DFT results

Ag3RhBr2F6 (C2/m) was studied in r²SCAN, where its field gradient Vzz (Rh) equals 9.34 ×10²¹ V/m², its field gradient's asymmetry (Rh) equals 0.87, its field gradient Vzz (Br) equals 23.6 ×10²¹ V/m², its field gradient's asymmetry (Br) equals 0.60, its quadrupole coupling size (Br) equals 176 MHz and its highest NQR line (Br) equals 93.1 MHz.
AgCuF3 (C2/c) was studied in r2SCAN+U, where its electrons per atom (filled shells, Ag 4d) equals 10, its band centre from the valence band top (filled shells, Ag 4d) equals -0.48 eV, its electrons per atom (filled shells, Cu 3d) equals 9.1, its band centre from the valence band top (filled shells, Cu 3d) equals -3.41 eV, its electrons per atom (filled shells, F 2p) equals 5.7 and its band centre from the valence band top (filled shells, F 2p) equals -3.74 eV.